AgMnF3 [I4/mcm] was studied in HSE, where its calculated minimum direct band gap equals 2.53 eV and its calculated density equals 5.28 g/cc.
Within HSE, hexagonal AgF [P6_3/mmc, No. 194] is found to have a calculated minimum direct band gap of 1.82 eV. As measured, AgF (Fm-3m) has a smallest direct gap of 4.63 eV (single crystal, direct transition at zone centre).